Calculated properties

When the etch step (*O)2Si(OH)2 + H2O(g) → (*O)Si(OH)3 + *OH (H2O breaking the Si-O back bond, with a neighbouring group of the surface as the proton's relay; once the site has reacted with 1 H2O) on amorphous SiO2 with 1.4 free OH per nm² (at the Si that starts bonded to O at 1.61, O at 1.62, O at 1.63 and O at 1.63 Å, whose 1.63 Å bond breaks, 1.45 nm² cell) is calculated with HSE06-D3(BJ)//r²SCAN+rVV10 (remark: not checked against measurements; one patch of a glass that a learned potential made; one site of one small amorphous model; the surface is metastable, as it has a lower form), the adsorption energy before reaction (negative if bound) is -0.58 eV, the reaction energy (from the separated reactants to the product) is -0.19 eV and the reaction energy (from the separated reactants to the product, at the best site found) is -0.42 eV.